{"compound": "ScRhH", "space_group": "P4/mmm", "method": "PBEsol", "volume [Å³/atom]": 11.8}